Crystal & Case & Functional & Remark & Result \\
\hline
Q³ α-cristobalite SiO$_2$(101) surface (4.9 SiOH nm⁻²) & band of the Si-O stretch of OH bonded to Si (mixed with the motion of the slab's own bonds; the lower in wavenumber of 2 such; one mode per cell) at the reacting site after the step O-H* + SiPh(OMe)3 → O-SiPh(OMe)2* + MeOH, simulation cell of 1.6 nm² & DFT-PBEsol & not checked against measurements; the product may have lower forms; rough, from few k-points & infrared intensity (per cell, summed over both in-plane directions) 160 km/mol \\
Si(111) with each topmost Si atom capped by a single H & band of the Si-H stretch of SiH bonded to three Si (3 modes per cell) at the reacting site after the step Si-H* + MoO2Cl2 → Si-MoO2Cl* + HCl, simulation cell of 1.2 nm² & DFT-PBEsol & not checked against measurements; the product may have lower forms; rough, from few k-points & infrared intensity (per cell, summed over both in-plane directions) 1.6 km/mol \\
clean Si0.25Ge0.75(001)-2×1 & band of the umbrella of GeH3 bonded to Si (one mode per cell) at the reacting site after the step GeH4(g) → GeH3* + H* (at the two atoms of one dimer (bare Si and bare Si)), 2.5 nm² cell & r²SCAN+rVV10 & not checked against measurements; this method's intensities are noisy on Si and Ge, and weak ones by twofold or more; the product may have lower forms & infrared intensity (per cell, field normal to the surface) 89 km/mol \\
β-Si$_3$N$_4$(0001) covered with NH$_2$ (6.0 nm⁻²) and NH (6.0 nm⁻²) & band of the twist of NH2 bonded to two Si (mixed with the Mo-N stretch of N bonded to Mo and Si; the higher in wavenumber of 2 such; one mode per cell) at the reacting site after the step N-MoF5* + NH3 → N-MoF4(NH2)* + HF (earlier: MoF6 binds at N-H and loses F as HF; one surface proton had also moved), simulation cell of 1.5 nm² & rev-vdW-DF2 & not checked against measurements; the product may have lower forms & infrared intensity (per cell, field normal to the surface) 15 km/mol \\
hydroxylated ($\bar{1}$11) face of monoclinic-phase HfO$_2$ with singly coordinated OH at 2.3 nm⁻² and bridging OH at 2.3 nm⁻² & band of the Hf-O stretch of OH bonded to Hf (one mode per cell) at the reacting site after the step O-H* + HfI4 → O-HfI3* + HI, simulation cell of 1.3 nm² & r²SCAN+rVV10 & not checked against measurements; the product may have lower forms & infrared intensity (per cell, field normal to the surface) 23 km/mol \\
amorphous Al$_2$O$_3$ surface carrying 7.2 × 10¹⁴ OH/cm² & band of the Al-O stretch of OH bonded to Al (mixed with the bend of OH bonded to Al; motion of the slab's own bonds; the 2nd highest in wavenumber of 3 such; one mode per cell), simulation cell of 1.1 nm² & rev-vdW-DF2 & not checked against measurements; one small patch, and a learned potential made the glass & infrared intensity (per cell, field normal to the surface) 3.8 km/mol \\